Calculated properties

monoclinic vanadium ditelluride; HSE06+D3(BJ); calculated bandgap energy: 0.0 eV
FeTi3 [#223]; EAM (force field); VRH shear modulus G: 41.71 GPa; Young's modulus E in the Hill approximation: 112.5 GPa; elastic constant C11: 260.0 GPa; elastic constant C12: 55.34 GPa; elastic constant C44: 20.52 GPa; maximum zone-centre vibrational frequency of the computational cell: 450.7 1/cm
Sn2MnY6 (10-10) [#189], 14.0 Å film; DFT-r2SCAN; E_surf: 1.1 J m-2
Al2NiPd6, film, in (001) orientation,, about 12 Å thick ({110} on the underlying tetragonal axes), with Ga for the outermost Al; DFT-HSE06; workfunction: 4.8 eV